triclinic V$_7$O$_{13}$ [P$\bar{1}$, No. 2] was studied in r2SCAN+U, where its density equals 4.66 g/cm³, its energy above competing phases equals 4 meV/atom and its states at Fermi level equals 0.08 per eV per atom.

Within r2SCAN, orthorhombic MnCu$_2$Te$_3$(100) [Imm2, No. 44] is found to have a work function of 5.21 eV.

monoclinic sodium orthoantimonate [P2/c, No. 13] was studied in r2SCAN's bands fitted to HSE06's (with spin-orbit coupling), where its band gap of the bands used, in HSE06 with spin-orbit coupling equals 4.16 eV.

orthorhombic MnPt$_2$Si [Cmcm, No. 63] was studied in r2SCAN+DMFT at 600 K with a fixed double counting, where its resistivity's change with a tenth of the assumed scattering rate equals 12 %, its paramagnet's power factor at 600 K by DMFT equals 0.9 μW/(cm K²) and its electrons' thermal conductivity at 600 K by DMFT equals 10.2 W/(m K).

Within Boltzmann equation in r2SCAN+U, with V's mass set to 146, tetragonal VGa$_2$O$_4$ [P4$_1$22, No. 91] (temperature: 300, mass of: V, mass: 146.0) (remark: without scattering by spins) is found to have a mean lattice thermal conductivity at 300 K by the Boltzmann equation in r2SCAN+U, with one element's mass changed of 26.97 W/(m K), a lattice thermal conductivity in its best direction at 300 K by the Boltzmann equation in r2SCAN+U, with one element's mass changed of 27.22 W/(m K), a lattice thermal conductivity in its worst direction at 300 K by the Boltzmann equation in r2SCAN+U, with one element's mass changed of 26.85 W/(m K), a ratio of the best direction's lattice thermal conductivity to the worst's at 300 K by the Boltzmann equation in r2SCAN+U, with one element's mass changed of 1.01, a mean lattice thermal conductivity with one isotope of each element at 300 K by the Boltzmann equation in r2SCAN+U, with one element's mass changed of 27.10 W/(m K) and a lattice thermal conductivity along a at 300 K by the Boltzmann equation in r2SCAN+U, with one element's mass changed of 26.85 W/(m K).

pyrochlore yttrium hafnate [Fd$\bar{3}$m, No. 227] was studied in HSE06, where its net magnetic moment equals 0.00 μB per atom.

Within r2SCAN, tetragonal ordered Mg$_{0.5}$Zn$_{0.5}$Te(112) [P$\bar{4}$m2, No. 115] is found to have a surface energy of 0.34 J/m².

orthorhombic Ho$_3$S$_4$ [Cmmm, No. 65] was studied in anisotropic Eliashberg theory in r2SCAN, where its superconducting temperature by anisotropic Eliashberg theory in r2SCAN equals 0.1 K.